Computed values

According to HSE06+D3, SbTeBr (space group P3m1, #156) has a calculated band gap of 1.34 eV.